First-principles data

crystal, symmetry, system, functional, remark, out-of-plane strain normal to (001) [%]
tetragonal NiAu3, P4/mmm, -4.5% biaxial strain in the (001) plane, r²SCAN, -, 8.555
GaAl2BN4, I-4, -3% biaxial strain in the (001) plane, GGA-PBEsol, -, 2.942
ThCr2Si2-type LaNi2As2, -, +1.5% biaxial strain in the (001) plane, r²SCAN, -, -2.636
WPtCd, P4/nmm, +1.5% biaxial strain in the (001) plane, r²SCAN, -, -1.304
tetragonal Sr2CuInO3S, P4/nmm, -0.8% biaxial strain in the (001) plane, HSE06, -, 0.793
stannite CZGeSe, -, +2% biaxial strain in the (001) plane, r²SCAN, -, -2.411
tetragonal TaFePtPd, I-4m2, +1% biaxial strain in the (001) plane, r²SCAN, -, -1.084
orthorhombic SnO (tin(II) oxide), Pmn21, -1% biaxial strain in the (001) plane, r2SCAN+rVV10, -, 1.672
tetragonal B2NP, I-42d, -3.6% biaxial strain in the (001) plane, r²SCAN, -, 1.707
ScInBiO2, I4mm, +1.2% biaxial strain in the (001) plane, r²SCAN, -, -0.719
tetragonal MgCdTe2, P-4m2, -1.5% biaxial strain in the (001) plane, r²SCAN, -, 2.008
Fr2AsCl5, I4mm, +1.5% biaxial strain in the (001) plane, r²SCAN, -, -1.466
NiPt5Fe2, I4/mmm, -1.2% biaxial strain in the (001) plane, r²SCAN, -, 1.397
tetragonal WOCl4 (tungsten tetrachloride oxide), I4, +0.5% biaxial strain in the (001) plane, r2SCAN+rVV10, -, -0.118
tetragonal Hf4TaW3Si4, I-42m, -1.5% biaxial strain in the (001) plane, GGA-PBEsol, -, 0.806
Al3As2Sb, I-4m2, -4.5% biaxial strain in the (001) plane, r²SCAN, -, 4.153
tetragonal Ba2ZrTiN4, P4mm, +1.2% biaxial strain in the (001) plane, HSE06, -, -1.295
tetragonal Y2ZrP3, I4/mmm, -1% biaxial strain in the (001) plane, r²SCAN, -, 0.254
tetragonal MoNi4, I4/m, -1.5% biaxial strain in the (001) plane, r²SCAN, -, 1.901
tetragonal LaTaO4 (lanthanum orthotantalate), I41/a, +2.4% biaxial strain in the (001) plane, HSE06, -, -1.899
tetragonal CoNiTe2O2, P4mm, -2.4% biaxial strain in the (001) plane, GGA-PBEsol, -, 3.187
tetragonal SnSiO4, I-4, +1.5% biaxial strain in the (001) plane, HSE06, -, -1.147
tetragonal Ag2ZnSnS4 (AZTS), I-42m, +1% biaxial strain in the (001) plane, HSE06, -, -1.214
RhSn2, I4/mcm, -1% biaxial strain in the (001) plane, r²SCAN, -, 0.866
orthorhombic Ag2In, Cmcm, +1.5% biaxial strain in the (001) plane, r²SCAN, "doubtful: the k-mesh, or the interpolation on it, may be too coarse", -1.261
tetragonal ZrTiSi, I4/mmm, +1.2% biaxial strain in the (001) plane, r²SCAN, -, -0.626
tetragonal MgLa2SiO6, I4/m, +2.4% biaxial strain in the (001) plane, r²SCAN, -, -1.552
tetragonal Mg5S4Te, I-4m2, -1% biaxial strain in the (001) plane, r²SCAN, -, 1.481
TaNbWMo, I4/mmm, -1% biaxial strain in the (001) plane, r²SCAN, -, 0.926
tetragonal ZrTiPd, P4/nmm, -1.6% biaxial strain in the (001) plane, r²SCAN, -, 2.856
tetragonal HfGeO4 (hafnium germanate), I41/a, +2.4% biaxial strain in the (001) plane, r²SCAN, -, -1.924
tetragonal GaAl2N3, I4/mmm, -1.6% biaxial strain in the (001) plane, r²SCAN, -, 1.450